Computed values

## AlInO3(11-20) surface (R3m), 11.4 Å thick
HSE06@PBE results
electron affinity (EA): 4.40 eV

## CdMg3O4 (Cm), (010) surface, 5.1 Å film
PBE results
electron affinity (EA): 3.52 eV

## ordered InP0.5As0.5(100) surface (Pmn2_1), 6.4 Å thick
PBEsol results
electron affinity (EA): 4.49 eV

## CaMg2I6, neutral Mg vacancy in a sheet, 27-atom cell
PBEsol results
remark: doubtful
electron affinity (EA): 4.62 eV